Q: What does r2SCAN give for cubic ZnCo4S8 (F-43m, No. 216)?
A: The Zn 3d orbital occupancy per atom is 9.9, the occupied Zn 3d band center relative to the Fermi level is -7.11 eV, the Co 3d orbital occupancy per atom is 7.6, the occupied Co 3d band center relative to the Fermi level is -1.74 eV, the S 3p orbital occupancy per atom is 4.5 and the occupied S 3p band center relative to the Fermi level is -3.52 eV.

Q: What does r2SCAN+U+rVV10 give for monoclinic NiGa2Cl8 (C2/c, No. 15)?
A: The B0 is 14 GPa.

Task: estimate the r2SCAN result for orthorhombic SrCaGa2 (Cmcm, No. 63).
Answer: interband contribution to ε2 at 3 eV 6.5 and interband contribution to ε2 at 5 eV 4.5

Q: What does r2SCAN+rVV10 give for monoclinic C5H9Cl4FeN2 (P21, No. 4)?
A: The enthalpy of formation is -0.4 eV/atom.

Task: estimate the r2SCAN result for monoclinic ZrAu6In (C2/m, No. 12).
Answer: perceptual lightness L* 83, color coordinate a* 2, CIELAB yellow-blue coordinate b* 3 and chroma in the CIE L*a*b* colour space 3

Q: What does r2SCAN give for trigonal Ac3CuAl2O9 (P-3m1, No. 164)?
A: The CBM effective mass is 1.90 m_e.

Q: What does r2SCAN give for tetragonal Fe7Ir (P4/mmm, No. 123)?
A: The calculated E_gap is 0.0 eV.

Task: estimate the r2SCAN result for hexagonal Hf (P63/mmc, No. 194).
Answer: intensity reflection coefficient at 450 nm 48 %, intensity reflection coefficient at 550 nm 47 %, intensity reflection coefficient at 633 nm 56 % and intensity reflection coefficient at 650 nm 58 %

Q: What does r2SCAN+U give for monoclinic Ca4Fe3CrO10 (P21/c, No. 14)?
A: The elastic stiffness C46 is 0.4 GPa.

Task: estimate the r2SCAN result for hexagonal Hf3Ta2Ga3 (P63/mcm, No. 193).
Answer: elastic stiffness C11 292 GPa, elastic stiffness C12 113 GPa, elastic stiffness C13 63.4 GPa, elastic stiffness C33 327 GPa and elastic stiffness C44 93.1 GPa

Q: What does r2SCAN give for orthorhombic NbAuGaAl (Pmmm, No. 47)?
A: The perceptual lightness L* is 74, the color coordinate a* is -1, the CIELAB yellow-blue coordinate b* is 2 and the chroma in the CIE L*a*b* colour space is 2.

Q: What does r2SCAN give for rhombohedral Ca2Ni6SiP (R-3m, No. 166)?
A: The electric field gradient Vzz at Ca is -1.81 ×10²¹ V/m², the quadrupole asymmetry parameter for calcium is 0.00, the Ca NQCC (absolute value) is 1.78 MHz, the highest pure quadrupole resonance frequency of calcium is 0.382 MHz, the electric field gradient Vzz at Ni is -2.13 ×10²¹ V/m² and the quadrupole asymmetry parameter for nickel is 0.97.

Task: estimate the r2SCAN result for tetragonal Ti2Fe2RhIrAl2 (P-4m2, No. 115).
Answer: Ir 5d orbital occupancy per atom 8.0, Ir 5d-band center vs. VBM (occupied states) -3.83 eV, Al 3p orbital occupancy per atom 2.5 and Al 3p-band center vs. VBM (occupied states) -3.67 eV

Q: What does r2SCAN+rVV10 give for C32H28N4NiO8 (P-1)?
A: The G-modulus is 8.0 GPa, the elastic modulus is 20.9 GPa, the Poisson's ratio σ is 0.30, the mass density is 1.54 g/cm3, the bulk modulus is 12.4 GPa and the A^U is 5.7.

Task: estimate the HSE06 result for monoclinic NpTiCl6 (C2/m, No. 12).
Answer: calculated E_gap 2.1 eV

Q: What does r2SCAN+rVV10 give for Cu2ZnSnTe2Se2 (Fmm2)?
A: The bulk-to-shear modulus ratio is 2.42, the vl is 3.96 km/s, the shear-wave speed cs is 2.05 km/s, the average elastic wave velocity vm is 2.29 km/s, the θD is 232 K and the minimum phonon thermal conductivity is 0.52 W/(m·K).